Computed values

Compound & Symmetry & System & Functional & Remark & Result \\
\hline
Pt4La4Sr & - & (100) slab, about 10 Å thick (on the ordered crystal's own axes), with Y for the outermost La & v2-sregTM & - & calculated band gap 0.00 eV \\
Mg2CrFeAl2O8 & Imm2 & - & hybrid DFT (HSE06) & not the ground state; doubtful & calculated band gap 2.49 eV \\
CdAs2 & I4122, No. 98 & point defect Mo_{Cd}, 1 in 16 & rev-vdW-DF2 & doubtful: it includes the strain energy of another functional's geometry & substitution energy 3.21 eV \\
Ba3LaRu2O9 & P63/mmc & neutral Ru vacancy, 30-atom cell & DFT (PBEsol) & - & density of states within about 0.4 eV of the Fermi level 0.400 states/eV per atom; spin polarisation near the Fermi level 33.03 %; net spin moment of the cell 3.982 μB; largest spin moment on one atom 0.980 μB \\
ordered V2Hf0.5Ti0.5O5 & Amm2, No. 38 & neutral point defect Va_{O} (next to 1 Hf and 2 V), 48-atom cell & B1WC & doubtful & calculated widest gap near the Fermi level 1.318 eV; calculated gap between filled and empty levels 1.318 eV \\
Ga2CuPd3 & P4/mmm, No. 123 & point defect Au_{Cu}, 1 in 4 & r2SCAN+rVV10 & - & substitution energy 0.23 eV \\
BaLa2PdO5 & P4/mbm & In substituting for Pd, 1 in 4 & GW (G0W0 from r2SCAN) & - & calculated gap between filled and empty levels 1.393 eV \\
famatinite-type Cu3AsSe4 & - & point defect P_{Se}, 1 in 16 & DFT (r2SCAN) & - & density of states within about 0.4 eV of the Fermi level 0.354 states/eV per atom \\